{"formula": "wurtzite aluminum nitride", "case": "Zn-Ca pair (Zn_Al–Ca_Al), charge 0, spin 1, about C1 symmetry, nucleus: Al with 4 N at 1.86 to 1.90 Å, 1.9 Å from the atom with the most spin, the higher in isotropic coupling's size of 2 such", "xc": "PBEsol on HSE06 geometries", "remark": "the isotropic part lacks core polarization", "a_iso(²⁷Al) [MHz]": -8.86, "b(²⁷Al) = (A∥ − A_iso)/2 [MHz]": 0.22}